Mg3Se2Te [P3m1]
functional: HSEsol
calculated band gap: 2.37 eV

Kr [Fm-3m, no. 225]
functional: LDA
calculated band gap: 6.79 eV
experiment: Kr (solid, Fm-3m): band gap = 11.7 eV (from Wannier series limit, n=2 and 3 lines, optical exciton series)

InB3N2As2 [P-6m2, no. 187]
functional: LDA
calculated band gap: 0.00 eV

CdHgSeTe [P3m1, no. 156]
functional: GGA-PBEsol
calculated band gap: 0.00 eV

Zr2N2O [I4/mmm]
functional: HSE
calculated band gap: 2.72 eV

36H-SiC [P3m1]
functional: HSE
calculated band gap: 2.73 eV
experiment: SiC (4H, P63mc): band gap = 3.27 eV (indirect)

Yb2O2S [P-3m1, no. 164]
functional: GGA-PBEsol
remark: doubtful: two programs disagree under PBEsol; 4f levels left out
calculated band gap: 2.98 eV

Zr2MnZn [P4/mmm], at 5 GPa
functional: HSE
calculated band gap: 0.00 eV